A neutral O interstitial in β-MnO2 (P42/mnm) (24-atom cell, Mn-rich) was studied in MS-PBEl (remark: doubtful: it includes the strain energy of another functional's geometry), where its defect formation energy equals 8.74 eV.
Within HSE06, Ti5VN3 (Cmmm) is found to have a N(E) within ~0.4 eV of E_F of 0.380 states/eV per atom.
A (100) slab of monoclinic IrGeSe (P2₁) (slab thickness = 11.2 Å) was studied in HSE06, where its theoretical minimum direct band gap equals 0.505 eV.
A (001) slab of cubic TiCaF₆ (Fm-3m) (slab thickness = 12.3 Å) was studied in HSE06, where its ionisation energy equals 10.83 eV.